DFT results

Crystal & Space group & System & Functional & Remark & Result & experiment \\
\hline
SnGe(001) surface & Pmma & 12.5 Å film, hydrogen-capped & DFT-PBE & doubtful & density of states within about 0.2 eV of the Fermi level 0.051 states/eV per atom & - \\
Ge2Si5 & R3m & Al substituting for Si (site 4 of 10), 1 in 30 & DFT-PBE & - & computed widest gap near the Fermi level 0.287 eV; computed gap between filled and empty levels 0.000 eV & - \\
CdSbS2Br & C2/m & Bi substituting for Cd (next to 4 Br and 2 S), 1 in 6 & PET-OMAD-S (machine-learned potential) & - & substitution energy 0.69 eV & - \\
YNi2B2C & I4/mmm & (100) surface, 3.5 Å film & PET-OMat-S (machine-learned potential) & - & surface energy 1.99 J/m2 & - \\
In$_{3}$GaAlN$_{5}$ & R3m & - & DFT-PBE & - & lattice constant a 3.405 Å; lattice constant c 42.13 Å & - \\
Si2CGe & P3m1 & (11-20) surface, 5.2 Å film & DFT-PBEsol & - & surface energy 1.14 J/m2 & - \\
SiGe & P3m1 & - & DFT-PBE & - & computed widest gap near the Fermi level 0.488 eV; computed gap between filled and empty levels 0.488 eV & Si0.5Ge0.5 (alloy, amorphous): optical gap 1.43 eV (film, hydrogenated a-Si,Ge:H, about 50 at.% Ge, magnetron sputtered, Tauc plot) \\
HfZrO4 & P21/m & (010) surface, 7.2 Å film & DFT-PBE & - & computed smallest direct gap 3.649 eV & - \\
Sb$_{4}$AsTe$_{4}$Br & - & $\mathrm{V_{Te}}^{×}$ defect (site 1 of 4) in a sheet, 20-atom cell & DFT-PBE & doubtful & electron affinity 5.06 eV & - \\
Ag$_{3}$Sb(100) surface & Pmmn & 9.8 Å film & DFT-PBEsol & doubtful: it includes the strain energy of another functional's geometry & surface energy 0.70 J/m2 & - \\
MoS2 & - & neutral S-on-Mo antisite in a sheet, under +1.5% of biaxial strain in its plane, 36-atom cell, S-rich & PET-OMat-S (machine-learned potential) & - & defect formation energy 3.48 eV & - \\
RhNiAl$_{2}$(110) surface & P4/mmm & 4.1 Å film & DFT-PBEsol & - & mean distance to the nearest neighbour 2.471 Å; distance between the film's outermost nuclei 2.193 Å; shortest distance between two atoms 2.449 Å & - \\